Relaxed structures from a DFT study of these cases:
- tricarbonyl(2,3-dimethylbutadiene)ruthenium adsorbed on hydroxylated monoclinic HfO2(-111), with 2.3 terminal OH and 2.3 bridging OH per nm²
- the reaction Ru(dmbd)(CO)3 → RuC9H10O3* (in which the surface's O-H bond parts; Ru(dmbd)(CO)3 = tricarbonyl(2,3-dimethylbutadiene)ruthenium) on hydroxylated monoclinic HfO2(-111), with 2.3 terminal OH and 2.3 bridging OH per nm²
- the reaction Ru(dmbd)(CO)3 → Ru(dmbd)(CO)2* + CO (Ru(dmbd)(CO)3 = tricarbonyl(2,3-dimethylbutadiene)ruthenium) on hydroxylated monoclinic HfO2(-111), with 2.3 terminal OH and 2.3 bridging OH per nm²
- the reaction O-H* + Ru(dmbd)(CO)3 → O-Ru(CO)3(dmbd·H)* (Ru(dmbd)(CO)3 = tricarbonyl(2,3-dimethylbutadiene)ruthenium) on hydroxylated monoclinic HfO2(-111), with 2.3 terminal OH and 2.3 bridging OH per nm²

They can include metastable forms and reference structures, such as a clean host or a free molecule. Learned potentials proposed many of the starting structures, and made any amorphous part.

A slab (C9H22Hf36O81Ru), relaxed in r2SCAN+rVV10 with the first 45 atoms held:
149
Lattice="11.8704 0 0 -4.9449 11.0328 0 0 0 32.5" pbc="T T F"
H 5.751 0.775 6.004
H 0.148 4.439 6
H 6.411 8.122 6.001
O 6.536 0.742 6.556
O 0.933 4.409 6.553
O 7.196 8.091 6.554
H 7.313 2.317 6.789
H 1.708 5.995 6.787
H -3.897 9.674 6.787
O 7.827 3.063 7.194
O 2.221 6.74 7.193
O -3.384 10.418 7.194
O 10.59 0.437 7.717
O 4.985 4.115 7.717
O -0.62 7.793 7.717
O 4.18 0.523 7.891
O -1.425 4.201 7.891
O 4.84 7.878 7.891
O 1.743 1.992 8.309
Hf 9.5 2.307 8.263
O 8.008 5.67 8.308
Hf 3.895 5.984 8.263
O 2.403 9.348 8.307
Hf -1.71 9.662 8.263
Hf 6.26 0.164 8.485
O 8.253 0.694 8.528
Hf 3.756 2.563 8.468
Hf 0.655 3.841 8.484
O 2.648 4.372 8.528
Hf -1.849 6.241 8.467
Hf 6.92 7.519 8.484
O -2.957 8.05 8.527
Hf 4.416 9.918 8.467
Hf 0.508 0.409 8.787
Hf 6.774 4.087 8.787
Hf 1.168 7.764 8.787
O 5.817 2.116 9.188
O 0.213 5.793 9.187
O 6.478 9.47 9.187
O -0.556 2.245 9.378
O 5.71 5.923 9.378
O 0.104 9.6 9.378
O 8.502 3.201 9.728
O 2.897 6.879 9.728
O -2.708 10.556 9.728
O 3.709 2.786 10.425
O -1.913 6.449 10.434
O 4.372 10.138 10.442
O 6.623 0.141 10.801
O 1.006 3.841 10.773
O 7.287 7.524 10.801
O 0.198 0.289 10.947
O 6.47 3.981 10.94
O 0.864 7.664 10.946
Hf 5.498 1.973 11.289
Hf -0.111 5.656 11.279
Hf 6.154 9.335 11.297
Hf -0.274 2.285 11.529
Hf 6.004 5.967 11.548
O 4.221 0.412 11.554
O -1.392 4.088 11.59
O 4.883 7.769 11.561
Hf 0.377 9.64 11.597
O 9.63 1.664 11.715
O 4.043 5.371 11.721
O -1.602 9.032 11.692
Hf -2.69 10.865 11.732
Hf 8.505 3.493 11.765
Hf 2.91 7.191 11.763
Hf 8.354 0.105 12.004
Hf 2.761 3.812 11.961
Hf -2.853 7.461 12.011
O 1.766 1.823 12.302
O 8.013 5.463 12.369
O 2.423 9.156 12.374
O 7.228 1.945 12.514
O 1.633 5.645 12.493
O -3.975 9.316 12.578
O 4.541 2.972 12.831
O -1.071 6.646 12.829
O 5.194 10.254 12.893
O -0.269 2.583 13.548
O 6.042 6.383 13.588
O 0.375 9.935 13.622
O -2.335 10.943 13.824
O 8.803 3.517 13.938
O 3.229 7.225 13.929
O 2.435 3.694 14.044
O -3.208 7.324 14.116
O 3.09 11.027 14.108
Hf 1.493 1.722 14.439
Hf 2.109 9.054 14.521
Hf 7.72 5.387 14.555
Hf -3.507 9.386 14.741
O 0.246 0.152 14.819
O 5.572 1.388 14.845
Hf 7.565 1.92 14.815
Hf 4.49 3.211 14.788
O 0.019 5.038 14.752
Hf 2.012 5.626 14.785
Hf -1.093 6.839 14.778
Hf 5.18 10.58 14.838
Hf -1.25 3.449 15.026
O 6.497 3.772 14.951
O 0.918 7.436 14.997
Hf 5.069 7.163 15.105
O -1.495 8.797 15.189
O 6.414 8.829 15.179
Hf -0.706 10.829 15.183
O 9.688 1.551 15.431
O 4.072 5.278 15.386
O 3.234 1.749 15.53
O -2.335 5.308 15.597
O 3.945 9.023 15.563
O 0.435 2.682 16.094
O 6.648 6.259 16.159
O 1.059 10.053 16.153
O -2.567 10.468 16.435
H 0.955 3.438 16.471
H 1.569 10.788 16.558
O 1.732 5.015 16.726
H 1.962 0.222 16.805
O 7.369 1.452 16.793
H -3.031 7.034 17.039
H 8.23 1.345 17.208
H 2.542 4.952 17.237
H 7.852 8.492 17.239
O 4.759 3.254 17.437
H 8.511 5.06 17.401
C 5.251 4.277 17.599
C -3.341 7.801 17.742
H -2.468 8.385 18.049
Ru 6.15 5.857 18.211
C 4.836 7.293 18.28
C 8.129 4.866 18.397
O 4.105 8.12 18.571
H 8.195 3.839 18.738
C 7.864 7.235 18.961
C 8.116 5.893 19.371
H 7.131 9.169 19.508
C 5.523 5.424 19.907
C 7.558 8.291 19.994
H -3.391 8.617 20.489
C 8.226 5.517 20.822
H 6.86 7.96 20.764
O 5.061 5.15 20.92
H 7.954 4.475 20.992
H 9.28 5.632 21.094
H 7.651 6.15 21.492

A slab (C8H22Hf36O80Ru), relaxed in r2SCAN+rVV10 with the first 45 atoms held:
147
Lattice="11.8704 0 0 -4.9449 11.0328 0 0 0 32.5" pbc="T T F"
H 5.751 0.775 6.004
H 0.148 4.439 6
H 6.411 8.122 6.001
O 6.536 0.742 6.556
O 0.933 4.409 6.553
O 7.196 8.091 6.554
H 7.313 2.317 6.789
H 1.708 5.995 6.787
H -3.897 9.674 6.787
O 7.827 3.063 7.194
O 2.221 6.74 7.193
O -3.384 10.418 7.194
O 10.59 0.437 7.717
O 4.985 4.115 7.717
O -0.62 7.793 7.717
O 4.18 0.523 7.891
O -1.425 4.201 7.891
O 4.84 7.878 7.891
O 1.743 1.992 8.309
Hf 9.5 2.307 8.263
O 8.008 5.67 8.308
Hf 3.895 5.984 8.263
O 2.403 9.348 8.307
Hf -1.71 9.662 8.263
Hf 6.26 0.164 8.485
O 8.253 0.694 8.528
Hf 3.756 2.563 8.468
Hf 0.655 3.841 8.484
O 2.648 4.372 8.528
Hf -1.849 6.241 8.467
Hf 6.92 7.519 8.484
O -2.957 8.05 8.527
Hf 4.416 9.918 8.467
Hf 0.508 0.409 8.787
Hf 6.774 4.087 8.787
Hf 1.168 7.764 8.787
O 5.817 2.116 9.188
O 0.213 5.793 9.187
O 6.478 9.47 9.187
O -0.556 2.245 9.378
O 5.71 5.923 9.378
O 0.104 9.6 9.378
O 8.502 3.201 9.728
O 2.897 6.879 9.728
O -2.708 10.556 9.728
O 3.7 2.763 10.436
O -1.907 6.445 10.431
O 4.36 10.123 10.435
O 6.614 0.155 10.793
O 1.007 3.821 10.787
O 7.274 7.503 10.786
O 0.205 0.3 10.937
O 6.471 3.972 10.94
O 0.864 7.659 10.941
Hf 5.491 1.976 11.297
Hf -0.114 5.655 11.293
Hf 6.152 9.332 11.294
Hf -0.27 2.275 11.543
Hf 5.998 5.953 11.544
O 4.224 0.413 11.613
O -1.384 4.089 11.613
O 4.888 7.767 11.617
Hf 0.389 9.639 11.573
O 9.618 1.681 11.674
O 4.023 5.354 11.673
Hf 2.906 7.17 11.746
O -1.582 9.037 11.688
Hf 8.51 3.492 11.751
Hf -2.694 10.85 11.755
Hf 8.359 0.119 11.989
Hf 2.756 3.797 11.983
Hf -2.849 7.474 11.982
O 2.436 9.152 12.344
O 1.768 1.791 12.357
O 8.038 5.467 12.351
O 7.226 1.95 12.532
O 1.631 5.632 12.49
O -3.969 9.311 12.501
O -1.061 6.676 12.839
O 5.211 10.363 12.842
O 4.556 2.988 12.859
O -0.291 2.532 13.573
O 5.985 6.2 13.573
O 0.39 9.921 13.607
O 8.801 3.517 13.923
O 3.209 7.19 13.909
O -2.389 10.879 13.945
O 2.42 3.681 14.064
O -3.19 7.327 14.074
O 3.095 11.022 14.092
Hf 1.465 1.684 14.502
Hf 7.741 5.361 14.502
Hf 2.14 9.023 14.484
O -0.009 5.059 14.735
O 6.263 8.744 14.722
Hf 7.591 1.931 14.808
Hf 4.492 3.228 14.817
Hf 1.985 5.602 14.803
Hf -1.111 6.885 14.802
Hf -3.609 9.278 14.798
Hf 5.165 10.558 14.804
O 5.614 1.395 14.888
O 0.246 0.091 14.996
Hf -1.256 3.47 15.037
O 6.515 3.778 15.013
Hf 5.009 7.15 15.029
O 0.904 7.434 14.962
Hf -0.619 10.823 15.132
O 9.66 1.561 15.423
O 4.063 5.249 15.42
O -1.543 8.888 15.372
O 3.244 1.721 15.517
O -2.343 5.336 15.573
O 3.935 9.011 15.561
O 0.413 2.713 16.099
O 6.691 6.411 16.086
O 1.148 9.972 16.068
H 0.932 3.46 16.499
H 7.209 7.159 16.488
O 1.696 5.012 16.729
O 7.97 8.7 16.725
H 1.642 10.564 16.657
O 7.473 1.502 16.862
H 8.383 1.411 17.165
H 2.48 4.981 17.284
H -3.123 8.703 17.29
O -1.05 10.982 17.446
H 6.81 4.541 17.532
C 4.773 0.557 17.959
H 8.452 4.112 18.03
H 4.794 4.571 18.081
C 7.458 4.382 18.39
Ru 6.245 1.294 18.745
H 3.558 3.611 18.927
H 7.553 5.345 18.902
C 4.508 4.137 19.042
C 6.938 3.353 19.341
C 1.914 10.67 19.394
H 8.855 2.412 19.549
C 5.548 3.203 19.59
H 4.34 4.966 19.738
C 7.825 2.378 19.89
O 2.222 9.698 19.927
C 5.196 2.061 20.419
H 4.136 1.849 20.506
H 7.706 2.029 20.908
H 5.734 1.897 21.348

A slab (C8H22Hf36O80Ru), relaxed in r2SCAN+rVV10 with the first 45 atoms held:
147
Lattice="11.8704 0 0 -4.9449 11.0328 0 0 0 32.5" pbc="T T F"
H 5.751 0.775 6.004
H 0.148 4.439 6
H 6.411 8.122 6.001
O 6.536 0.742 6.556
O 0.933 4.409 6.553
O 7.196 8.091 6.554
H 7.313 2.317 6.789
H 1.708 5.995 6.787
H -3.897 9.674 6.787
O 7.827 3.063 7.194
O 2.221 6.74 7.193
O -3.384 10.418 7.194
O 10.59 0.437 7.717
O 4.985 4.115 7.717
O -0.62 7.793 7.717
O 4.18 0.523 7.891
O -1.425 4.201 7.891
O 4.84 7.878 7.891
O 1.743 1.992 8.309
Hf 9.5 2.307 8.263
O 8.008 5.67 8.308
Hf 3.895 5.984 8.263
O 2.403 9.348 8.307
Hf -1.71 9.662 8.263
Hf 6.26 0.164 8.485
O 8.253 0.694 8.528
Hf 3.756 2.563 8.468
Hf 0.655 3.841 8.484
O 2.648 4.372 8.528
Hf -1.849 6.241 8.467
Hf 6.92 7.519 8.484
O -2.957 8.05 8.527
Hf 4.416 9.918 8.467
Hf 0.508 0.409 8.787
Hf 6.774 4.087 8.787
Hf 1.168 7.764 8.787
O 5.817 2.116 9.188
O 0.213 5.793 9.187
O 6.478 9.47 9.187
O -0.556 2.245 9.378
O 5.71 5.923 9.378
O 0.104 9.6 9.378
O 8.502 3.201 9.728
O 2.897 6.879 9.728
O -2.708 10.556 9.728
O 3.7 2.763 10.436
O -1.907 6.445 10.431
O 4.36 10.123 10.435
O 6.614 0.155 10.793
O 1.007 3.821 10.787
O 7.274 7.503 10.786
O 0.205 0.3 10.937
O 6.471 3.972 10.94
O 0.864 7.659 10.941
Hf 5.491 1.976 11.297
Hf -0.114 5.655 11.294
Hf 6.152 9.332 11.294
Hf -0.27 2.275 11.544
Hf 5.998 5.953 11.544
O 4.224 0.413 11.613
O -1.384 4.089 11.613
O 4.888 7.767 11.617
Hf 0.389 9.638 11.573
O 9.618 1.681 11.674
O 4.023 5.354 11.672
Hf 2.906 7.17 11.746
O -1.582 9.037 11.687
Hf 8.511 3.492 11.752
Hf -2.694 10.85 11.755
Hf 8.359 0.119 11.989
Hf 2.756 3.797 11.983
Hf -2.849 7.473 11.982
O 2.436 9.152 12.344
O 1.767 1.791 12.357
O 8.038 5.467 12.351
O 7.226 1.95 12.532
O 1.631 5.632 12.49
O -3.969 9.311 12.501
O -1.061 6.676 12.839
O 5.211 10.363 12.842
O 4.555 2.988 12.858
O -0.292 2.531 13.573
O 5.984 6.2 13.573
O 0.389 9.921 13.607
O 8.801 3.517 13.923
O 3.209 7.189 13.909
O -2.389 10.879 13.945
O 2.42 3.681 14.064
O -3.19 7.326 14.073
O 3.094 11.022 14.092
Hf 1.465 1.684 14.503
Hf 7.741 5.361 14.502
Hf 2.14 9.023 14.484
O -0.009 5.058 14.735
O 6.263 8.745 14.721
Hf 7.591 1.932 14.809
Hf 4.491 3.227 14.817
Hf 1.984 5.602 14.803
Hf -1.111 6.885 14.801
Hf -3.61 9.278 14.797
Hf 5.165 10.559 14.805
O 5.614 1.394 14.887
O 0.245 0.091 14.996
Hf -1.257 3.469 15.037
O 6.514 3.778 15.011
Hf 5.009 7.15 15.028
O 0.904 7.434 14.963
Hf -0.619 10.823 15.131
O 9.659 1.561 15.424
O 4.064 5.249 15.422
O -1.543 8.887 15.37
O 3.244 1.72 15.518
O -2.343 5.335 15.573
O 3.936 9.011 15.56
O 0.413 2.713 16.098
O 6.694 6.413 16.083
O 1.149 9.973 16.067
H 0.932 3.461 16.499
H 7.211 7.162 16.486
O 1.694 5.011 16.729
O 7.97 8.7 16.724
H 1.642 10.566 16.655
O 7.466 1.512 16.864
H 8.375 1.421 17.172
H 2.476 4.979 17.286
H -3.123 8.703 17.289
O -1.056 10.969 17.446
H 6.681 4.565 17.552
C 4.77 0.539 17.959
H 8.338 4.165 18.012
H 4.681 4.528 18.116
C 7.347 4.411 18.397
Ru 6.235 1.288 18.747
H 3.48 3.512 18.946
H 7.434 5.371 18.917
C 4.41 4.07 19.07
C 6.867 3.363 19.347
C 1.938 10.674 19.39
H 8.813 2.481 19.539
C 5.484 3.17 19.607
H 4.211 4.883 19.777
C 7.787 2.414 19.887
O 2.262 9.705 19.922
C 5.174 2.013 20.432
H 4.121 1.768 20.527
H 7.688 2.061 20.906
H 5.724 1.861 21.356

A slab (C8H22Hf36O80Ru), relaxed in r2SCAN+rVV10 with the first 45 atoms held:
147
Lattice="11.8704 0 0 -4.9449 11.0328 0 0 0 32.5" pbc="T T F"
H 5.751 0.775 6.004
H 0.148 4.439 6
H 6.411 8.122 6.001
O 6.536 0.742 6.556
O 0.933 4.409 6.553
O 7.196 8.091 6.554
H 7.313 2.317 6.789
H 1.708 5.995 6.787
H -3.897 9.674 6.787
O 7.827 3.063 7.194
O 2.221 6.74 7.193
O -3.384 10.418 7.194
O 10.59 0.437 7.717
O 4.985 4.115 7.717
O -0.62 7.793 7.717
O 4.18 0.523 7.891
O -1.425 4.201 7.891
O 4.84 7.878 7.891
O 1.743 1.992 8.309
Hf 9.5 2.307 8.263
O 8.008 5.67 8.308
Hf 3.895 5.984 8.263
O 2.403 9.348 8.307
Hf -1.71 9.662 8.263
Hf 6.26 0.164 8.485
O 8.253 0.694 8.528
Hf 3.756 2.563 8.468
Hf 0.655 3.841 8.484
O 2.648 4.372 8.528
Hf -1.849 6.241 8.467
Hf 6.92 7.519 8.484
O -2.957 8.05 8.527
Hf 4.416 9.918 8.467
Hf 0.508 0.409 8.787
Hf 6.774 4.087 8.787
Hf 1.168 7.764 8.787
O 5.817 2.115 9.188
O 0.213 5.793 9.187
O 6.478 9.47 9.187
O -0.555 2.245 9.378
O 5.71 5.923 9.378
O 0.105 9.6 9.378
O 8.502 3.201 9.729
O 2.897 6.879 9.728
O -2.708 10.556 9.728
O 3.702 2.777 10.442
O -1.902 6.446 10.434
O 4.357 10.123 10.431
O 6.611 0.162 10.79
O 1.015 3.826 10.798
O 7.275 7.5 10.78
O 0.203 0.301 10.938
O 6.472 3.975 10.944
O 0.865 7.653 10.94
Hf 5.478 1.988 11.313
Hf -0.108 5.654 11.297
Hf 6.153 9.329 11.289
Hf -0.266 2.281 11.546
Hf 5.999 5.954 11.546
Hf 0.391 9.638 11.545
O 4.219 0.413 11.606
O -1.382 4.093 11.606
O 4.883 7.768 11.607
O 9.62 1.685 11.68
Hf 8.515 3.5 11.75
O 4.025 5.356 11.693
O -1.58 9.034 11.682
Hf 2.906 7.173 11.75
Hf -2.701 10.847 11.753
Hf 8.358 0.118 11.979
Hf 2.77 3.787 12.014
Hf -2.848 7.473 11.982
O 2.424 9.157 12.343
O 1.767 1.79 12.359
O 8.041 5.473 12.354
O 7.231 1.955 12.531
O 1.636 5.626 12.515
O -3.978 9.3 12.494
O -1.054 6.679 12.848
O 5.206 10.358 12.834
O 4.546 2.972 12.894
O -0.284 2.554 13.574
O 6.004 6.238 13.568
O 0.393 9.935 13.578
O 8.812 3.533 13.922
O 3.192 7.237 13.908
O -2.408 10.853 13.906
O 2.419 3.653 14.112
O -3.173 7.344 14.082
O 3.079 11.017 14.08
Hf 1.464 1.671 14.503
Hf 7.733 5.368 14.509
Hf 2.134 9.044 14.501
O 6.262 8.752 14.728
Hf 7.591 1.942 14.765
O -0.015 5.077 14.758
Hf 1.985 5.619 14.797
Hf -1.113 6.895 14.812
Hf -3.617 9.281 14.803
Hf 5.162 10.561 14.792
O 5.618 1.411 14.891
Hf 4.469 3.224 14.904
O 0.241 0.092 15.001
Hf -1.251 3.476 15.048
O 6.519 3.781 14.997
Hf 5.003 7.159 15.023
O 0.899 7.459 14.988
Hf -0.607 10.819 15.054
O 4.053 5.294 15.333
O 9.676 1.553 15.374
O -1.54 8.928 15.416
O 3.234 1.605 15.54
O -2.351 5.356 15.578
O 3.926 9.031 15.571
O 0.422 2.709 16.097
O 6.675 6.398 16.098
O 1.081 10.036 16.111
H 0.946 3.46 16.491
H 7.189 7.15 16.499
H 1.611 10.73 16.553
O 1.732 4.998 16.717
O 7.962 8.691 16.729
O 7.535 1.331 16.783
H 8.461 1.175 17.004
H 2.528 4.906 17.248
O 4.501 3.384 17.272
H -3.132 8.67 17.296
H 9.366 3.952 17.658
H 10.224 2.395 17.901
C 5.327 2.833 17.911
C 9.746 3.241 18.399
H 7.974 5.3 18.4
Ru 6.68 1.951 18.751
H -1.339 3.759 18.959
C 5.697 0.405 19.216
H 9.303 0.719 19.258
C 8.672 2.776 19.342
C 7.58 5.097 19.396
H 6.551 5.455 19.427
O 0.105 10.573 19.617
C 8.593 1.395 19.728
C 7.639 3.646 19.774
H 8.156 5.691 20.113
C 6.604 3.022 20.58
H 8.347 1.125 20.748
H 5.735 3.636 20.793
H 6.893 2.398 21.42

A slab (C8H22Hf36O80Ru), relaxed in r2SCAN+rVV10 with the first 45 atoms held:
147
Lattice="11.8704 0 0 -4.9449 11.0328 0 0 0 32.5" pbc="T T F"
H 5.751 0.775 6.004
H 0.148 4.439 6
H 6.411 8.122 6.001
O 6.536 0.742 6.556
O 0.933 4.409 6.553
O 7.196 8.091 6.554
H 7.313 2.317 6.789
H 1.708 5.995 6.787
H -3.897 9.674 6.787
O 7.827 3.063 7.194
O 2.221 6.74 7.193
O -3.384 10.418 7.194
O 10.59 0.437 7.717
O 4.985 4.115 7.717
O -0.62 7.793 7.717
O 4.18 0.523 7.891
O -1.425 4.201 7.891
O 4.84 7.878 7.891
O 1.743 1.992 8.309
Hf 9.5 2.307 8.263
O 8.008 5.67 8.308
Hf 3.895 5.984 8.263
O 2.403 9.348 8.307
Hf -1.71 9.662 8.263
Hf 6.26 0.164 8.485
O 8.253 0.694 8.528
Hf 3.756 2.563 8.468
Hf 0.655 3.841 8.484
O 2.648 4.372 8.528
Hf -1.849 6.241 8.467
Hf 6.92 7.519 8.484
O -2.957 8.05 8.527
Hf 4.416 9.918 8.467
Hf 0.508 0.409 8.787
Hf 6.774 4.087 8.787
Hf 1.168 7.764 8.787
O 5.817 2.116 9.188
O 0.213 5.793 9.187
O 6.478 9.47 9.187
O -0.556 2.245 9.378
O 5.71 5.923 9.378
O 0.104 9.6 9.378
O 8.502 3.201 9.728
O 2.897 6.879 9.728
O -2.708 10.556 9.728
O 3.702 2.777 10.442
O -1.902 6.446 10.433
O 4.357 10.123 10.431
O 6.611 0.161 10.79
O 1.015 3.826 10.798
O 7.275 7.5 10.78
O 0.203 0.301 10.938
O 6.472 3.975 10.944
O 0.865 7.653 10.94
Hf 5.478 1.988 11.313
Hf -0.108 5.654 11.297
Hf 6.153 9.329 11.289
Hf -0.266 2.281 11.546
Hf 5.999 5.954 11.545
Hf 0.391 9.638 11.545
O 4.219 0.413 11.605
O -1.383 4.093 11.605
O 4.883 7.768 11.606
O 9.62 1.685 11.68
Hf 8.515 3.5 11.75
O 4.025 5.356 11.693
O -1.58 9.034 11.681
Hf 2.906 7.173 11.751
Hf -2.701 10.847 11.753
Hf 8.358 0.117 11.978
Hf 2.77 3.787 12.014
Hf -2.848 7.473 11.982
O 2.424 9.157 12.342
O 1.766 1.79 12.359
O 8.041 5.473 12.353
O 7.231 1.955 12.532
O 1.636 5.626 12.514
O -3.978 9.3 12.493
O -1.054 6.679 12.848
O 5.206 10.358 12.834
O 4.546 2.971 12.894
O -0.284 2.554 13.574
O 6.005 6.239 13.567
O 0.393 9.935 13.578
O 8.813 3.533 13.922
O 3.192 7.237 13.907
O -2.408 10.853 13.906
O 2.419 3.653 14.111
O -3.173 7.344 14.081
O 3.079 11.016 14.079
Hf 1.464 1.671 14.503
Hf 7.733 5.368 14.509
Hf 2.134 9.045 14.501
O 6.262 8.752 14.727
Hf 7.591 1.943 14.764
O -0.015 5.077 14.759
Hf 1.985 5.619 14.797
Hf -1.113 6.895 14.811
Hf -3.616 9.281 14.803
Hf 5.162 10.56 14.791
O 5.618 1.411 14.891
Hf 4.469 3.225 14.905
O 0.241 0.092 15
Hf -1.252 3.476 15.049
O 6.519 3.781 14.996
Hf 5.003 7.159 15.022
O 0.899 7.459 14.987
Hf -0.607 10.819 15.055
O 4.053 5.294 15.331
O 9.677 1.553 15.373
O -1.54 8.928 15.416
O 3.234 1.605 15.539
O -2.351 5.356 15.578
O 3.927 9.031 15.57
O 0.423 2.71 16.097
O 6.674 6.398 16.098
O 1.081 10.036 16.111
H 0.947 3.46 16.491
H 7.189 7.149 16.499
H 1.611 10.73 16.553
O 1.732 4.997 16.717
O 7.962 8.691 16.729
O 7.537 1.326 16.782
H 8.462 1.169 17.003
H 2.529 4.904 17.248
O 4.501 3.388 17.269
H -3.133 8.67 17.296
H 9.411 3.968 17.663
H 10.226 2.385 17.888
C 5.334 2.845 17.903
C 9.771 3.238 18.396
H 8.011 5.312 18.379
Ru 6.689 1.968 18.745
H -1.299 3.727 18.96
C 5.7 0.434 19.231
H 9.307 0.729 19.268
C 8.687 2.789 19.335
C 7.605 5.115 19.371
H 6.576 5.476 19.387
O 0.105 10.612 19.647
C 8.599 1.412 19.73
C 7.657 3.667 19.758
H 8.173 5.713 20.092
C 6.617 3.055 20.566
H 8.346 1.151 20.75
H 5.752 3.676 20.771
H 6.899 2.434 21.411

A slab (H12Hf36O78), relaxed in r2SCAN+rVV10 with the first 45 atoms held:
126
Lattice="11.8704 0 0 -4.9449 11.0328 0 0 0 32.5" pbc="T T F"
H 5.751 0.775 6.004
H 0.148 4.439 6
H 6.411 8.122 6.001
O 6.536 0.742 6.556
O 0.933 4.409 6.553
O 7.196 8.091 6.554
H 7.313 2.317 6.789
H 1.708 5.995 6.787
H -3.897 9.674 6.787
O 7.827 3.063 7.194
O 2.221 6.74 7.193
O -3.384 10.418 7.194
O 10.59 0.437 7.717
O 4.985 4.115 7.717
O -0.62 7.793 7.717
O 4.18 0.523 7.891
O -1.425 4.201 7.891
O 4.84 7.878 7.891
O 1.743 1.992 8.309
Hf 9.5 2.307 8.263
O 8.008 5.67 8.308
Hf 3.895 5.984 8.263
O 2.403 9.348 8.307
Hf -1.71 9.662 8.263
Hf 6.26 0.164 8.485
O 8.253 0.694 8.528
Hf 3.756 2.563 8.468
Hf 0.655 3.841 8.484
O 2.648 4.372 8.528
Hf -1.849 6.241 8.467
Hf 6.92 7.519 8.484
O -2.957 8.05 8.527
Hf 4.416 9.918 8.467
Hf 0.508 0.409 8.787
Hf 6.774 4.087 8.787
Hf 1.168 7.764 8.787
O 5.817 2.116 9.188
O 0.213 5.793 9.187
O 6.478 9.47 9.187
O -0.556 2.245 9.378
O 5.71 5.923 9.378
O 0.104 9.6 9.378
O 8.502 3.201 9.728
O 2.897 6.879 9.728
O -2.708 10.556 9.728
O 3.696 2.761 10.435
O -1.906 6.434 10.433
O 4.36 10.123 10.437
O 6.611 0.145 10.79
O 1.006 3.823 10.786
O 7.275 7.517 10.788
O 0.206 0.295 10.939
O 6.467 3.974 10.938
O 0.865 7.654 10.939
Hf 5.493 1.979 11.297
Hf -0.108 5.65 11.294
Hf 6.142 9.336 11.295
Hf -0.273 2.275 11.548
Hf 6 5.953 11.543
O 4.227 0.411 11.62
O -1.379 4.09 11.629
O 4.883 7.771 11.61
Hf 0.39 9.626 11.552
O 9.622 1.683 11.677
O 4.021 5.358 11.677
O -1.594 9.036 11.675
Hf -2.691 10.86 11.742
Hf 8.507 3.505 11.766
Hf 2.909 7.173 11.76
Hf 8.359 0.121 11.99
Hf 2.755 3.795 11.986
Hf -2.848 7.454 11.977
O 1.765 1.795 12.355
O 8.028 5.477 12.352
O 2.427 9.151 12.361
O 7.234 1.95 12.506
O 1.633 5.625 12.502
O -3.975 9.313 12.531
O 4.545 3.003 12.846
O -1.048 6.686 12.839
O 5.215 10.369 12.852
O -0.29 2.51 13.583
O 5.975 6.223 13.562
O 0.361 9.859 13.589
O 8.796 3.519 13.934
O 3.185 7.202 13.932
O -2.405 10.887 13.906
O 2.412 3.651 14.082
O -3.17 7.339 14.069
O 3.08 11.008 14.086
Hf 1.465 1.687 14.519
Hf 2.137 9.025 14.519
Hf 7.686 5.391 14.575
O 5.587 1.376 14.734
O -0.018 5.064 14.717
Hf -3.62 9.296 14.707
Hf 7.586 1.924 14.806
Hf 4.486 3.204 14.811
Hf 1.984 5.606 14.801
Hf -1.113 6.877 14.801
O 6.264 8.77 14.751
Hf 5.146 10.566 14.82
Hf -1.273 3.469 15.031
O 6.493 3.752 15.005
O 0.887 7.448 15.021
Hf -0.6 10.818 15.044
O 0.262 0.08 15.053
Hf 5.049 7.119 15.074
O 9.659 1.562 15.415
O 4.041 5.227 15.397
O -1.615 8.937 15.445
O 3.257 1.656 15.579
O -2.339 5.353 15.583
O 3.928 9.025 15.584
O 6.681 6.41 16.045
O 0.412 2.72 16.097
O 1.069 10.062 16.105
H 0.922 3.475 16.496
H 7.394 7.533 16.548
H 1.584 10.813 16.506
O 7.292 1.33 16.731
O 1.679 5.021 16.728
O 7.923 8.451 16.718
H -3.132 8.259 17.191
H 8.076 1.292 17.284
H 2.461 4.977 17.284
